First-principles data

Task: estimate the SevenNet-l3i5 (machine-learned potential) result for a neutral As monovacancy (8-fold site) in Sr2Ag4SbAs3 (P-4m2) (30-atom simulation cell, with respect to the elemental phases).
Answer: formation energy 0.06 eV

Q: What does MACE-MPA-0 (machine-learned potential) give for Mg3Y3Ir2Au (P-62m)?
A: The C44 is 49.96 GPa, the Poisson's ratio (Voigt–Reuss–Hill average) is 0.310, the longitudinal wave velocity of the polycrystalline aggregate is 4.107 km s⁻¹, the shear sound speed (polycrystalline) is 2.155 km s⁻¹ and the elastic Debye temperature θD is 258.7 K.

Q: What does r2SCAN give for Sr4Cu4Sc3AlN4 (I4mm)?
A: The average volume per atom is 19.2 A^3/atom.

Q: What does r2SCAN give for an Al-for-B substitution in Ca3BPO3 (P6_3/mmc) (1 in every 6 substituted)?
A: The theoretical largest Eg near the Fermi energy is 2.588 eV and the theoretical E_LUMO − E_HOMO is 2.588 eV.

Task: estimate the PBEsol+D3(BJ) result for ordered AlP0.5As0.5 (I-42d).
Answer: formation energy -0.43 eV/atom

Q: What does PBEsol give for a neutral Si vacancy (site 6 of 6) in Sn2Si6C7Ge (Cm) (32-atom cell) (remark: doubtful: the cell, or its vacuum, may be too small for this result)?
A: The N(E) within ~0.4 eV of EF is 0.105 states/eV per atom.

Q: What does HSE06 give for Sc2AuGa3 (11-20) (P3m1) (film 10.8 angstroms in thickness)?
A: The theoretical E_gap is 0.00 eV.

Task: estimate the HSEsol result for YZnSn2 (100) (P4/nmm) (film 4.3 angstroms in thickness) (remark: doubtful: it includes the strain energy of another functional's geometry).
Answer: E_surf 1.02 J m⁻²

Q: What does r²SCAN+rVV10 give for CoNi2Al4 (0001) (R-3m) (film 19.4 angstroms in thickness)?
A: The workfunction is 4.34 eV.

Q: What does PBEsol give for Nb4AlC2As (11-20) (P-6m2) (film 6.4 angstroms in thickness)?
A: The N(E) within ~0.2 eV of EF is 0.667 states/eV per atom.

Task: estimate the SOGGA result for a W-for-Nb substitution in HfNbMo2N4 (P3m1) (1 in every 4 substituted).
Answer: N(E) within ~0.4 eV of EF 0.484 states/eV per atom

Task: estimate the PBEsol result for a W-for-Zr substitution in cubic Laves phase ZrCo2 (1 in every 8 substituted).
Answer: N(E) within ~0.4 eV of EF 1.330 states/eV per atom

Task: estimate the PBEsol result for PdPtAg7 (P-6).
Answer: formation energy 0.03 eV/atom

Q: What does HSE06 give for IrCoRhAl4 (Amm2)?
A: The average volume per atom is 14.0 A^3/atom.

Task: estimate the r2SCAN result for Al3P2Sb (I-4m2).
Answer: unit-cell edge length a 4.035 Å and cell length c 17.12 Å

Q: What does PBEsol give for a neutral Cu vacancy in Cu6BiO8 (Fm-3m) (30-atom cell)?
A: The N(E) within ~0.4 eV of EF is 0.522 states/eV per atom.

Q: What does HSE06 give for the (001) face of protactinium tetrachloride (PaCl4) (I4_1/amd) (film 11.2 angstroms in thickness)?
A: The largest on-site spin moment is 0.908 μB.

Q: What does r2SCAN give for a slab cut parallel to the (11-20) plane of BaPdAgZn (thickness of about 9 Å, with substitution of the outermost Ag by Au)?
A: The workfunction is 3.08 eV.

Task: estimate the HSE06 result for LaCuGa (P31m).
Answer: N(E) within ~0.4 eV of EF 0.487 states/eV per atom

Q: What does HSE06 give for the (001) surface of Mg8Ga (I4/mmm) (8.8 Å film) (remark: doubtful: it includes the strain energy of another functional's geometry)?
A: The E_surf is 0.76 J m⁻².

Task: estimate the PBEsol result for ZrNb4Mn5 (110) (P4/mmm) (film 4.3 angstroms in thickness) (remark: doubtful).
Answer: N(E) within ~0.2 eV of EF 1.421 states/eV per atom

Task: estimate the PET-OMat-S (machine-learned potential) result for neutral antisite Au on the Sn sublattice (site 3 of 3) in Ni2Au3CuSn6 (P-3m1) (36-atom simulation cell, with respect to the elemental phases).
Answer: formation energy 0.60 eV

Q: What does r²SCAN+SOC give for the (11-20) surface of Sr2CuO2Br (R-3m) (8.0 Å film)?
A: The theoretical E_gap is 1.92 eV.

Q: What does PBEsol+D3(BJ) give for BaAu2SnS4 (010) (I222) (film 11.5 angstroms in thickness) (remark: doubtful: it includes the strain energy of another functional's geometry)?
A: The E_surf is 0.38 J m⁻².